Calculated properties

Formula  Symmetry  System  Method  Remark  Result
LuYO3  P3m1  -  DFT-PBE  -  total (electronic + ionic) dielectric constant 21.3
WMoSe4  P-6m2  +1% biaxial strain parallel to (0001)  GFN1-xTB (tight binding)  doubtful: it relaxed to a cell whose proportions differ from the given one's by over 8%  energy difference ΔE with respect to the unstrained lattice 2.107 meV per atom; average in-plane stress (σ_xx + σ_yy)/2 (tensile > 0) 1.739 GPa
YSc2AlN4  P2/m  -  DFT-PBEsol  -  a-axis lattice constant 5.505 Å; b 3.180 Å; length of lattice vector c 5.543 Å; D_calc 4.765 g/cm3; mean distance to the closest neighbouring atom 2.212 Å; conventional unit cell angle β 109.9 degrees
vacancy-ordered double perovskite rubidium hexabromostannate(IV)  -  -  r2SCAN0  -  calculated energy band gap 3.28 eV
ZrNi  Pnma  same cell size and shape as YNi  DFT-PBEsol  -  mean distance to the closest neighbouring atom 2.664 Å; avg. NN distance at the Zr site (7 neighbors) 2.855 Å
FePb2TaO6  Fm-3m  +1% biaxial strain parallel to (111)  DFT-PBEsol  -  a-axis lattice constant 8.009 Å; D_calc 9.663 g/cm3; mean distance to the closest neighbouring atom 2.156 Å; min. Pb–1NN distance 2.812 Å; maximum first-shell Pb–neighbour separation r_max 2.849 Å; (111) out-of-plane strain -0.831 %
CeMgBiSb  P4/nmm  -  DFT-PBE  -  DOS near E_F (about ±0.2 eV) 1.910 states/eV per atom; spin polarisation of the electronic states near the Fermi level 83.44 %; maximum atom-resolved spin moment 1.120 Bohr magnetons
HfZrV2O8  Pm  -  DFT-PBEsol  -  atomic volume 17.3 Å3/atom